Calculated properties

an isolated system of one neutral chlorine atom and one neutral bismuth atom (positive sign corresponds to δ+ on Bi, lowest electronic state obtained) was studied in scalar-relativistic r2SCAN, where its dipole moment μ at an interatomic distance of 2.2 Å equals 1.48 D.
A nearest-neighbor V(O)–V(Al) pair in α-Al₂O₃ (charge state -1) was studied in DFT-r2SCAN, where its q_Bader(Al) for one atom 3.4 Å from the defect center equals 2.51 e.
the Si–N scission reaction between F⁻ and a water-solvated silicon nitride cluster (Si(OH)F₂-NHSiH₃) (1 M etchant, 3 more waters treated explicitly, associative channel) was studied in PBE0-D3(BJ)/SMD//B3LYP-D4 (remark: this method missed its lab check), where its Gibbs free energy of association of the separated reactants into the reactant complex at 25 °C equals 8.7 kJ mol⁻¹, its ΔG_TS1 vs. isolated reactants (Si–O bond making plus 2 H transfers, T = 25 °C) equals 38.8 kJ mol⁻¹, its ΔG for forming the first intermediate, an adduct, from the separate reactants at 25 °C equals 18.2 kJ mol⁻¹, its Gibbs energy ΔG at 25 °C of transition state 2 (2 hydrogen transfers) referenced to infinitely separated reactants equals 32.0 kJ mol⁻¹, its G(INT2, adduct) − G(separated reactants) at 25 °C equals 5.2 kJ mol⁻¹ and its ΔG‡ for Si-F bond formation via TS3 measured from the separated reactants at 25 °C equals 49.8 kJ mol⁻¹.
Within HSE06 (partly with r2SCAN force constants) + T-matrix and Boltzmann transport, the H(As) defect in ZB AsGa (q = +2, H relaxed off-site, no electron–phonon scattering, defect density 1e20 cm⁻³) (remark: the same calculation in r2SCAN missed its lab check on dopants that give free carriers; the defect's scattering is probably a little low; rough, as an atom is too loosely held to be harmonic) is found to have a κ_L reduction at 300 K of 68 % and a 300 K thermal resistivity rise due to defects of 45 m K/kW.
the gas-phase formation of Ga(C₂H₅)₂Cl and C₂H₆ from Ga(C₂H₅)₃ and HCl by protonolysis was studied in transition-state theory with Eckart tunneling on ωB97M-V//ωB97X-D3(BJ) (remark: this method missed its lab check on rates), where its log10 of the ratio of reaction rate to collision rate at 100 °C in the high-pressure limit equals -5.7, its log10 of the ratio of reaction rate to collision rate at 200 °C in the high-pressure limit equals -5.4, its log10 of the ratio of reaction rate to collision rate at 300 °C in the high-pressure limit equals -5.1 and its log10 of the ratio of reaction rate to collision rate at 400 °C in the high-pressure limit equals -4.9.
The reaction RuEt(CO)2* + H2 → RuH(CO)2* + C2H6 (with further changes of bonds) on Si(100)-(2×1), with one H on each dimer atom, carrying the product of Si-H* + RuCpEt(CO)2 → Si-RuEt(CO)2* + CpH (1.18 nm² supercell) was studied in rev-vdW-DF2//r2SCAN+rVV10 (remark: not checked against measurements; a lower path may exist; includes a rearrangement of the surface), where its activation barrier relative to the adsorbed state equals 0.70 eV.
Al(iPr-amd)Cl adsorbed on Al/Ni-terminated NiAl(110) (iPr-amd: N,N'-diisopropylacetamidinate) was studied in rev-vdW-DF2, where its net atoms-in-molecules (AIM) charge of the adsorbate equals 0.41 e, its adsorption-induced work function shift Δφ for a surface area of 1.64 nm² per adsorbate equals -0.89 eV and its highest-frequency harmonic mode of the adsorbate equals 3063 cm-1.
Within RPBE, F at the Σ7 (321)/[-111] symmetric tilt GB in bcc Mo (areal solute density 1/0.93 nm⁻²) (remark: only its sign in r2SCAN was checked against measurements) is found to have a change in ideal work of separation per segregant atom, Rice-Wang thermodynamic model, segregant at its most favourable site on either fracture surface (negative if embrittling) of -3.43 eV.
Within DFT-r2SCAN, an O atom (bonded to 2 In and 1 Ga; to 2 In, 1 Ga and 1 Zn without the defect; 3.19 Å from the defect) at an O vacancy holding one H (charge +1; as H on metal; the missing O was bonded to 1 In, 1 Ga and 1 Zn; nearest metals Zn at 1.7 Å, In at 2.1 Å, Ga at 2.5 Å, Ga at 3.0 Å and Zn at 3.6 Å) in a-In–Ga–Zn–O with cation ratio In:Ga:Zn = 2:1:1 (remark: such values missed their lab check; a learned potential made the glass; includes a lasting rearrangement of the glass) is found to have an oxygen-17 quadrupolar coupling C_Q of 5.88 MHz and an electric-field-gradient (EFG) asymmetry η of 0.24.
The reaction O-Hf(C5H5)(NMe2)(OH)* + H2O → O-Hf(C5H5)(OH)2* + HNMe2 (co-reactant's ligand exchange; following O-H* + HfCp(NMe2)3 → O-Hf(C5H5)(NMe2)2* + HNMe2 and then O-Hf(C5H5)(NMe2)2* + H2O → O-Hf(C5H5)(NMe2)(OH)* + HNMe2; the grafted Hf is bonded to one O of the surface) on silanol-terminated SiO₂(101) in the α-cristobalite structure, α_OH = 4.9 OH/nm² (single silanols only) (1.63 nm² surface cell) was studied in transition-state theory on ωB97M-V//r2SCAN+rVV10 (remark: r2SCAN+rVV10 missed its lab check on barriers), where its log k (base 10, s⁻¹) referenced to the adsorbed state, T = 300 °C equals 9.3 and its log k (base 10, s⁻¹) referenced to the adsorbed state, T = 400 °C equals 9.5.
An In atom (neighbours O at 2.06, 2.10, 2.15 and 2.16 Å; nearest metal Zn at 2.91 Å; 1.86 Å from the defect) at an O vacancy holding one H (charge 0; as H on metal; the missing O was bonded to 1 In and 2 Zn; nearest metals Zn at 1.8 Å, In at 1.9 Å, Zn at 2.1 Å, Zn at 2.5 Å and Zn at 3.2 Å) in low-density amorphous InGaZnO₄ (5.24 g/cm³) was studied in DFT-r2SCAN (remark: not checked against measurements; a learned potential made the glass; this method's Ga and In couplings were 30 to 70% too small in two measured radicals; the isotropic part lacks core polarization; this form is never the stable one in HSE06), where its isotropic ¹¹⁵In HFCC equals 944 MHz, its principal ¹¹⁵In hyperfine coupling constant of least magnitude equals 892 MHz, its ¹¹⁵In HFCC (intermediate-magnitude principal component) equals 904 MHz and its ¹¹⁵In hyperfine interaction along the principal axis of strongest coupling equals 1036 MHz.
Within transition-state theory on rev-vdW-DF2//r2SCAN+rVV10, the reaction N-H* + HfI4 → N-HfI3* + HI on AlN(0001), with NH2 on three in four of the top Al atoms and NH3 on the rest (1.00 nm² cell, gas at 10 Pa) (remark: this method missed its lab check on sticking probabilities; the polar slab has an unscreened field) is found to have an Arrhenius activation energy of the surface reaction starting from the adsorbed state at 250 °C of 0.33 eV, a log10 of the rate constant from the adsorbed state in s⁻¹ at 250 °C of 9.6 and a log10 of the probability of reaction per gas-surface collision at 250 °C of 0.0.